Computed values

Task: estimate the r2SCAN meta-GGA result for AgCdCs$_{2}$F$_{6}$ (I4/mmm).
Answer: electron density-of-states effective mass 6.8 m_0, effective density of states in the conduction band at 300 K 4.5e+20 per cm³, energy difference from the first conduction band to the next with the same spin 3.71 eV, hole effective mass 1.3 m_0, hole density-of-states effective mass 1.6 m_0 and valence-band effective DOS at 300 K 4.9e+19 per cm³

Task: estimate the r2SCAN+rVV10 result for Ba3HfS5 (I4/mcm).
Answer: electron density-of-states effective mass 1.7 m_0, effective density of states in the conduction band at 300 K 5.7e+19 per cm³, energy distance from the lowest conduction band to the next 0.35 eV, hole effective mass 0.81 m_0, hole density-of-states effective mass 0.96 m_0 and valence-band effective DOS at 300 K 2.4e+19 per cm³

Q: What does r2SCAN meta-GGA give for O$_{6}$RuY$_{3}$ (R$\bar{3}$)?
A: The electron density-of-states effective mass is 6.5 m_0, the effective density of states in the conduction band at 300 K is 4.1e+20 per cm³, the energy difference from the first conduction band to the next with the same spin is 0.00 eV, the separation between E$_{c}$↑ and E$_{c}$↓ is 1.58 eV, the hole effective mass is 19 m_0 and the hole density-of-states effective mass is 6.9 m_0.

Q: What does r2SCAN+U give for F$_{6}$GaInV (P312)?
A: The electron density-of-states effective mass is 1.4 m_0, the effective density of states in the conduction band at 300 K is 4.3e+19 per cm³, the energy difference from the first conduction band to the next with the same spin is 0.06 eV, the hole density-of-states effective mass is 31 m_0, the valence-band effective DOS at 300 K is 4.4e+21 per cm³ and the valence-band separation E$_{v1}$ − E$_{v2}$ within the VBM spin channel is 0.00 eV.

Q: What does r2SCAN+rVV10 give for C$_{3}$H$_{4}$KN$_{3}$O$_{4}$ (C2/m)?
A: The electron density-of-states effective mass is 5.7 m_0, the effective density of states in the conduction band at 300 K is 3.5e+20 per cm³, the energy distance from the lowest conduction band to the next is 0.00 eV, the hole effective mass is 31 m_0, the hole density-of-states effective mass is 18 m_0 and the valence-band effective DOS at 300 K is 1.9e+21 per cm³.

Q: What does r2SCAN+rVV10 give for Li₂SrCeCl₈ (P2/m, #10)?
A: The electron density-of-states effective mass is 37 m_0, the effective density of states in the conduction band at 300 K is 5.6e+21 per cm³, the energy distance from the lowest conduction band to the next is 0.09 eV, the hole effective mass is 14 m_0, the hole density-of-states effective mass is 15 m_0 and the valence-band effective DOS at 300 K is 1.5e+21 per cm³.

Q: What does r2SCAN meta-GGA give for P$_{3}$SmZn$_{3}$ (P6$_{3}$/mmc)?
A: The electron density-of-states effective mass is 1.3 m_0, the effective density of states in the conduction band at 300 K is 3.7e+19 per cm³, the energy distance from the lowest conduction band to the next is 0.00 eV, the hole effective mass is 0.43 m_0, the hole density-of-states effective mass is 0.71 m_0 and the valence-band effective DOS at 300 K is 1.5e+19 per cm³.

Q: What does r2SCAN+U give for FeSO$_{4}$·2H$_{2}$O (Pccn)?
A: The electron density-of-states effective mass is 23 m_0, the effective density of states in the conduction band at 300 K is 2.7e+21 per cm³, the energy difference from the first conduction band to the next with the same spin is 0.00 eV, the hole density-of-states effective mass is 34 m_0, the valence-band effective DOS at 300 K is 5e+21 per cm³ and the valence-band separation E$_{v1}$ − E$_{v2}$ within the VBM spin channel is 0.00 eV.

Q: What does r2SCAN+rVV10 give for ZnC$_{2}$O$_{4}$·4H$_{2}$O (P3$_{1}$21)?
A: The electron density-of-states effective mass is 9.4 m_0, the effective density of states in the conduction band at 300 K is 7.3e+20 per cm³, the energy distance from the lowest conduction band to the next is 0.00 eV, the hole effective mass is 15 m_0, the hole density-of-states effective mass is 16 m_0 and the valence-band effective DOS at 300 K is 1.7e+21 per cm³.

Task: estimate the r2SCAN meta-GGA result for O$_{5}$OsP (C2/c).
Answer: electron density-of-states effective mass 5.0 m_0, effective density of states in the conduction band at 300 K 2.8e+20 per cm³, energy difference from the first conduction band to the next with the same spin 0.06 eV, hole effective mass 0.71 m_0, hole density-of-states effective mass 3.1 m_0 and valence-band effective DOS at 300 K 1.3e+20 per cm³

Q: What does r2SCAN+U give for SrCo2(HAsO4)(AsO4)(OH)·H2O (P21/c)?
A: The electron density-of-states effective mass is 0.47 m_0, the effective density of states in the conduction band at 300 K is 8.2e+18 per cm³, the energy difference from the first conduction band to the next with the same spin is 0.24 eV, the hole effective mass is 47 m_0, the hole density-of-states effective mass is 14 m_0 and the valence-band effective DOS at 300 K is 1.4e+21 per cm³.

Q: What does r2SCAN meta-GGA give for Ag3(PO4)2 (P1)?
A: The electron density-of-states effective mass is 2.6 m_0, the effective density of states in the conduction band at 300 K is 1e+20 per cm³, the energy difference from the first conduction band to the next with the same spin is 0.15 eV, the hole effective mass is 2.8 m_0, the hole density-of-states effective mass is 3.2 m_0 and the valence-band effective DOS at 300 K is 1.5e+20 per cm³.

Task: estimate the r2SCAN+rVV10 result for C4H12N6NiS2 (P21/c).
Answer: electron density-of-states effective mass 3.2 m_0, effective density of states in the conduction band at 300 K 1.4e+20 per cm³, energy distance from the lowest conduction band to the next 0.08 eV, hole effective mass 14 m_0, hole density-of-states effective mass 15 m_0 and valence-band effective DOS at 300 K 1.4e+21 per cm³

Task: estimate the r2SCAN+rVV10 result for Cs₂NaAsBr₆ (Fm3̄m, #225).
Answer: electron density-of-states effective mass 1.1 m_0, effective density of states in the conduction band at 300 K 2.9e+19 per cm³, energy distance from the lowest conduction band to the next 1.07 eV, hole effective mass 2.2 m_0, hole density-of-states effective mass 7.3 m_0 and valence-band effective DOS at 300 K 4.9e+20 per cm³

Q: What does r2SCAN+rVV10 give for C$_{14}$H$_{18}$N$_{2}$O$_{5}$ (P$\bar{1}$)?
A: The electron density-of-states effective mass is 4.0 m_0, the effective density of states in the conduction band at 300 K is 2e+20 per cm³, the energy distance from the lowest conduction band to the next is 0.08 eV, the hole effective mass is 27 m_0, the hole density-of-states effective mass is 14 m_0 and the valence-band effective DOS at 300 K is 1.4e+21 per cm³.

Q: What does r2SCAN meta-GGA give for AgBiO$_{8}$W$_{2}$ (I$\bar{4}$)?
A: The electron density-of-states effective mass is 4.9 m_0, the effective density of states in the conduction band at 300 K is 2.8e+20 per cm³, the energy distance from the lowest conduction band to the next is 0.71 eV, the hole effective mass is 12 m_0, the hole density-of-states effective mass is 20 m_0 and the valence-band effective DOS at 300 K is 2.2e+21 per cm³.

Q: What does r2SCAN+rVV10 give for As$_{4}$Se$_{8}$Si (F$\bar{4}$3m)?
A: The electron density-of-states effective mass is 0.57 m_0, the effective density of states in the conduction band at 300 K is 1.1e+19 per cm³, the energy distance from the lowest conduction band to the next is 1.01 eV, the hole effective mass is 0.54 m_0, the hole density-of-states effective mass is 2.5 m_0 and the valence-band effective DOS at 300 K is 9.8e+19 per cm³.

Task: estimate the r2SCAN+rVV10 result for Cl$_{3}$H$_{2}$IRb$_{6}$ (C2/m).
Answer: electron density-of-states effective mass 0.91 m_0, effective density of states in the conduction band at 300 K 2.2e+19 per cm³, energy distance from the lowest conduction band to the next 0.42 eV, hole effective mass 13 m_0, hole density-of-states effective mass 17 m_0 and valence-band effective DOS at 300 K 1.7e+21 per cm³

Q: What does r2SCAN+rVV10 give for CH$_{6}$BeCl$_{3}$P (Pc)?
A: The electron density-of-states effective mass is 0.92 m_0, the effective density of states in the conduction band at 300 K is 2.2e+19 per cm³, the energy distance from the lowest conduction band to the next is 0.02 eV, the hole effective mass is 21 m_0, the hole density-of-states effective mass is 15 m_0 and the valence-band effective DOS at 300 K is 1.5e+21 per cm³.

Q: What does r2SCAN meta-GGA give for CaCuGe2O6 (P21/c)?
A: The electron density-of-states effective mass is 17 m_0, the effective density of states in the conduction band at 300 K is 1.7e+21 per cm³, the energy difference from the first conduction band to the next with the same spin is 0.00 eV, the hole effective mass is 19 m_0, the hole density-of-states effective mass is 10 m_0 and the valence-band effective DOS at 300 K is 8.4e+20 per cm³.

Q: What does r2SCAN meta-GGA give for Ag$_{3}$Cl$_{8}$HgNa$_{3}$ (R$\bar{3}$m)?
A: The electron density-of-states effective mass is 0.58 m_0, the effective density of states in the conduction band at 300 K is 1.1e+19 per cm³, the energy distance from the lowest conduction band to the next is 1.37 eV, the hole effective mass is 4.0 m_0, the hole density-of-states effective mass is 10 m_0 and the valence-band effective DOS at 300 K is 8.1e+20 per cm³.

Task: estimate the r2SCAN meta-GGA result for FO$_{3}$VZn (P2$_{1}$/m).
Answer: electron density-of-states effective mass 5.5 m_0, effective density of states in the conduction band at 300 K 3.2e+20 per cm³, energy distance from the lowest conduction band to the next 0.05 eV, hole effective mass 3.4 m_0, hole density-of-states effective mass 11 m_0 and valence-band effective DOS at 300 K 9.3e+20 per cm³

Task: estimate the r2SCAN+U result for O$_{12}$P$_{3}$TaV (R3c).
Answer: electron density-of-states effective mass 6.5 m_0, effective density of states in the conduction band at 300 K 4.2e+20 per cm³, energy difference from the first conduction band to the next with the same spin 0.00 eV, separation between E$_{c}$↑ and E$_{c}$↓ 0.83 eV, hole effective mass 5.5 m_0 and hole density-of-states effective mass 2.8 m_0

Q: What does r2SCAN+rVV10 give for NdS$_{2}$Tl (R$\bar{3}$m)?
A: The electron density-of-states effective mass is 2.9 m_0, the effective density of states in the conduction band at 300 K is 1.2e+20 per cm³, the energy distance from the lowest conduction band to the next is 0.36 eV, the hole effective mass is 0.36 m_0, the hole density-of-states effective mass is 0.37 m_0 and the valence-band effective DOS at 300 K is 5.7e+18 per cm³.

Q: What does r2SCAN+rVV10 give for H (Pa$\bar{3}$)?
A: The electron density-of-states effective mass is 2.1 m_0, the effective density of states in the conduction band at 300 K is 7.7e+19 per cm³, the energy distance from the lowest conduction band to the next is 0.00 eV, the hole effective mass is 4.0 m_0, the hole density-of-states effective mass is 21 m_0 and the valence-band effective DOS at 300 K is 2.4e+21 per cm³.

Task: estimate the r2SCAN+rVV10 result for cubic CsI$_{3}$Sn.
Answer: electron density-of-states effective mass 0.67 m_0, effective density of states in the conduction band at 300 K 1.4e+19 per cm³, energy distance from the lowest conduction band to the next 0.00 eV, hole effective mass 0.037 m_0, hole density-of-states effective mass 0.031 m_0 and valence-band effective DOS at 300 K 1.3e+17 per cm³

Task: estimate the r2SCAN+rVV10 result for K2NaGaP2 (Ibam).
Answer: electron density-of-states effective mass 1.2 m_0, effective density of states in the conduction band at 300 K 3.2e+19 per cm³, energy distance from the lowest conduction band to the next 0.99 eV, hole effective mass 1.9 m_0, hole density-of-states effective mass 5.8 m_0 and valence-band effective DOS at 300 K 3.5e+20 per cm³

Q: What does r2SCAN+rVV10 give for Rb5AuH4 (C2/m)?
A: The electron density-of-states effective mass is 0.92 m_0, the effective density of states in the conduction band at 300 K is 2.2e+19 per cm³, the energy distance from the lowest conduction band to the next is 0.77 eV, the hole effective mass is 1.1 m_0, the hole density-of-states effective mass is 2.6 m_0 and the valence-band effective DOS at 300 K is 1.1e+20 per cm³.

Task: estimate the r2SCAN meta-GGA result for BiOSe (I4/mmm).
Answer: electron density-of-states effective mass 0.52 m_0, effective density of states in the conduction band at 300 K 9.4e+18 per cm³, energy distance from the lowest conduction band to the next 0.65 eV, hole effective mass 0.70 m_0, hole density-of-states effective mass 3.4 m_0 and valence-band effective DOS at 300 K 1.6e+20 per cm³

Task: estimate the r2SCAN+rVV10 result for C17H15CuNO4 (P-1).
Answer: electron density-of-states effective mass 19 m_0, effective density of states in the conduction band at 300 K 2e+21 per cm³, energy difference from the first conduction band to the next with the same spin 1.08 eV, hole density-of-states effective mass 19 m_0, valence-band effective DOS at 300 K 2.1e+21 per cm³ and valence-band separation E$_{v1}$ − E$_{v2}$ within the VBM spin channel 0.43 eV

Task: estimate the r2SCAN meta-GGA result for As$_{2}$Ni$_{4}$Sb$_{2}$Zr$_{3}$ (I$\bar{4}$2m).
Answer: electron density-of-states effective mass 0.60 m_0, effective density of states in the conduction band at 300 K 1.2e+19 per cm³, energy distance from the lowest conduction band to the next 0.06 eV, hole effective mass 1.1 m_0, hole density-of-states effective mass 2.0 m_0 and valence-band effective DOS at 300 K 7.2e+19 per cm³

Task: estimate the r2SCAN+U result for Mg$_{2}$MoNbO$_{6}$ (R3).
Answer: electron density-of-states effective mass 20 m_0, effective density of states in the conduction band at 300 K 2.2e+21 per cm³, energy difference from the first conduction band to the next with the same spin 0.02 eV, hole effective mass 16 m_0, hole density-of-states effective mass 22 m_0 and valence-band effective DOS at 300 K 2.6e+21 per cm³